DFT results

formula, space group, system, method, result
K2TlIn3O6 (001) surface, C2/m, -, r2SCAN meta-GGA, surface energy 0.32 J/m²
TiWBC, Cmcm, -, r2SCAN meta-GGA, bulk modulus 297 GPa
Ba11Sb4Te5, Cc, -, r2SCAN+rVV10, formation energy -1.69 eV per atom
cobalt(II) tellurite, R-3, "scheme: MBD-FI, parts: layers", HSE06+TS (on r2SCAN+U+rVV10's structures), exfoliation energy in HSE06+TS 17.1 meV/Å²
ordered MgBe3Te1.5Se2.5, P1, -, r2SCAN+rVV10, bulk modulus 64 GPa
Ti6Ru6OsAl (20-1) surface, C2/m, -, r2SCAN meta-GGA, surface energy 2.93 J/m²
ordered Hg17CdO19, C2, -, HSE06 hybrid DFT, volume 18.0 Å³ per atom
Cu3WSbSe3, R3m, -, HSE06 hybrid DFT, calculated band gap 1.27 eV